Calculated properties

At the r²SCAN+SOC level, a two-dimensional (2D) nanosheet of InAt3 (C2/m, No. 12) (layer number N = 1) shows a computed band gap of 1.12 eV.
At the HSE06 level, Ag5NaAs2S8 (Pm, No. 6) shows a computed band gap of 1.80 eV.
According to HSE06, Fe8Pt (I4/mmm) has a computed band gap of 0.00 eV.
According to HSE06, the (110) surface of Zn2RuSc2 (I4/mmm, No. 139) (slab thickness = 6.8 Å) has a computed band gap of 0.00 eV.
According to LDA, PdLi2Au4 (Immm, No. 71) has a computed band gap of 0.00 eV.
At the LDA level, the (110) surface of MgSc2Fe (P4/mmm) (4.4 Å film) shows a computed band gap of 0.00 eV.
According to r²SCAN, a slab cut parallel to the (110) plane of CrMo (~10 Å thick, outermost Cr replaced by Ti) has a computed band gap of 0.00 eV.
At the LDA level, a slab cut parallel to the (001) plane of ZnMgSr (thickness t ≈ 8 Å (ordered-cell indices)) shows a computed band gap of 0.00 eV.